Computed values

compound & symmetry & theory & volume per atom [Å³/atom] \\
\hline
Bi5 Pt2 & C2/c, no. 15 & r2SCAN+rVV10 & 27 \\
phenacite-type LiZnAsO$_4$ & - & DFT-r2SCAN & 13 \\